Computed values

According to MACE-MPA-0+D3(BJ) (machine-learned potential), a freestanding sheet of cadmium dichloride (space group R-3m) (3 layers thick) has a cleavage energy Ecl of 0.21 J m-2.

At the PBE+D3 level, Sn2SSe3 (space group Pm) shows a calculated energy band gap of 0.50 eV.

According to PBE, Br incorporated on the Se sublattice (6-fold site) in a sheet of Bi2Sb2As2Se2Te7 (1/4 substitution) has a substitution energy E_sub of -0.21 eV.

At the PBEsol level, a (11-20)-oriented surface of AlB2-type chromium diboride (space group P6/mmm) (7.4 Å thick film) shows a DOS near EF (about ±0.2 eV) of 0.607 states/eV per atom, a spin polarisation in the vicinity of the Fermi level of -9.41 % and a max. atomic spin moment ms of 0.625 μB.